Crystal, Symmetry, Case, Theory, Remark, Total-energy difference E − E_Cmcm [meV per atom]
Ag2S, "P212121, #19", -, DFT (r2SCAN), -, 25.28
CaSi, "P63/mmc, #194", -, revPBE, doubtful: it includes the strain energy of another functional's geometry, 495.1
SiO2, "P6222, #180", -, non-SCC DFTB (tight binding), -, -13.53
clausthalite (PbSe), -, -, DFT (LDA), -, -41.18
tetragonal perovskite SrHfO3, -, -, DFT (r2SCAN), -, 0.93
rock-salt SnSe, Fm-3m, -, SCAN, doubtful: it includes the strain energy of another functional's geometry, 22.42
cubic CaTiO3, Pm-3m, started as Pm-3m, TPSS, doubtful: it includes the strain energy of another functional's geometry, 51.52
InI, "P63/mmc, #194", -, DFT (r2SCAN), -, 114.3
HfSi2, "Fm-3m, #225", -, SCAN, doubtful: it includes the strain energy of another functional's geometry, 854.5
ilmenite-type NaNbO3, "R-3, #148", -, DFT (PBEsol), -, -6.74